Crystal & Space group & Theory & Largest atomic moment [μB] & Magnetisation [T] & Lead of parallel spins over the best other order [meV per magnetic atom] \\
\hline
Ga$_4$FeCu$_3$O$_9$ & P$\bar{6}$m2, #187 & r2SCAN+U & 3.57 & 0.00 & -408 \\